Computed values

Bi2Sb2Te5Se [Cm] | LDA (remark: doubtful: it includes the strain energy of another functional's geometry) | formation enthalpy: -0.17 eV per atom
ScLaBiFeO6 [R3, #146] | LDA (remark: not the ground state; doubtful: it includes the strain energy of another functional's geometry) | formation enthalpy: -2.59 eV per atom